{"compound": "BiSbO3", "space_group": "Pna21, No. 33", "method": "HSE06", "remark": "doubtful: it includes the strain energy of another functional's geometry", "mixing enthalpy with respect to Pccn Bi2O3 and Pccn Sb2O3 [meV atom⁻¹]": -16.07}